DFT-HSE06 run on ordered InSb₀.₅P₀.₅ [P4̄m2, no. 115] finished: calculated direct band gap = 0.357 eV
DFT (LDA) run on rhombohedral Al₄C₃ finished: calculated direct band gap = 1.980 eV